| Formula | Space group | System | Functional | Remark | Result |
|---|---|---|---|---|---|
| titanium | P6_3/mmc | Cu interstitial | PBEsol on r2SCAN geometries | not checked against measurements; it pushes an atom of Ti off its site | solution energy of Cu relative to bulk Cu 1.89 eV |
| amorphous hydrogenated silicon carbide (a-SiC:H) containing 42 at.% hydrogen (Si40C44H60 model) | - | one NO molecule, lowest-energy site in one cell, centered 2.91 Å from the nearest atom of the pristine glass, shortest contact O–H 2.60 Å | r2SCAN+rVV10 | not checked against measurements; the glass is a bond-switching model; the search can miss sites where the gas takes an electron or reacts | binding energy of the dissolved species in the host (free gas as zero, negative if bound) -0.37 eV; solution-energy zero-point correction ΔE_ZPE 0.02 eV |